According to rev-vdW-DF2 on r2SCAN+rVV10 geometries, the reaction Si-O + HCl → Si-Cl + H-O of one molecule with one Si-O bond in amorphous Si2N2O (at one 1.63 Å bond picked as typical, with the attacked Si bonded to 2 O and 2 N, and the leaving O to 2 Si at an angle of 135° to the bond) (remark: the same calculation in r2SCAN+rVV10 missed its lab check on reaction energies; a learned potential made the glass; the molecule splits at another bond first) has an energy change on reaction, starting from the free gas and the gas-free glass (negative when favoured) of 1.47 eV.
At the HSE06 ΔSCF on r2SCAN+rVV10 geometries level, an N atom (in C8H25N4Sn; bonded to 2 C and Sn; one of 2 alike) of reacted Sn(NMe2)4 (turned into C8H25N4Sn (with H from the slab, on O)) on amorphous SiO2 with a surface OH density of 4.1 nm⁻² (θ = 0.69 nm⁻²) (remark: its lab check passed, but had no case like this; one small patch, and a learned potential made the glass; the surface is metastable, as it has a lower form; other products may be lower) shows a N 1s core ionization energy (relative to the vacuum level of the surface with no adsorbate, calibrated using one experimental peak) of 403.29 eV.
According to HSE06 on r2SCAN+rVV10 geometries, a freestanding (100)-oriented antipolar Pbca HfO2 thin film with a thickness of 6 cation layers (orientation referred to a 10.0 Å × 5.2 Å × 5.0 Å cell, in-plane strain εxx = εyy = +3%, uncovered faces) (remark: this method missed its lab check; it may have no barrier to the lower form; only metastable; the k-mesh can miss a band edge) has a depth of the bulk valence band maximum below the average of the two surface vacuum levels of 8.80 eV.
According to r2SCAN+rVV10, Ce-doped monoclinic HfO2 (P21/c) with 12.5% of the cations substituted and the dopants clustered on neighboring sites (Hf28Ce4O64 supercell, cell shape and volume relaxed to zero stress) has an effective coordination number (ECN) of Ce of 6.7, a mean bond length at Ce sites of 2.250 Å, an effective coordination number (ECN) of Hf of 6.7, a mean bond length at Hf sites of 2.132 Å, an effective coordination number (ECN) of O of 3.4 and a mean bond length at O sites of 2.144 Å.